Calculated properties

anti-Ruddlesden-Popper Sr4P2O(001) surface (space group I4/mmm) | r2SCAN | E_vac − E_VBM: 3.1 eV